Calculated properties

Compound	Case	Theory	Remark	Quadrupole coupling C_Q of ¹⁷O [MHz]	Field-gradient asymmetry η
amorphous InGaZnO4	O atom (neighbours Zn at 1.99 Å (which has 4 O), In at 2.15 Å (4 O), In at 2.18 Å (5 O), In at 2.34 Å (6 O); 1.94 Å from the defect) at an O vacancy (charge +2; the missing O was bonded to 2 In and 2 Zn; nearest metals Zn at 2.0 Å, In at 2.2 Å, In at 2.5 Å, Zn at 2.6 Å and Ga at 3.1 Å)	r²SCAN	such values missed their lab check; a learned potential made the glass; includes a lasting rearrangement of the glass	3.04	0.17